At the r2SCAN+rVV10 level, MFM-300(V) (C16H8O10V2) shows a site-averaged V spin moment (incl. induced contributions) of 2 Bohr magnetons. According to r²SCAN, FeSmB4 (No. 55) has a site-averaged Fe spin moment (incl. induced contributions) of 1.55 Bohr magnetons. At the r2SCAN+U level, Nb3VP6O24 (No. 1) shows a site-averaged V spin moment (incl. induced contributions) of 2 Bohr magnetons. According to r2SCAN+U, Y2CoGeO6 (P21/c) has a site-averaged Co spin moment (incl. induced contributions) of 3 Bohr magnetons.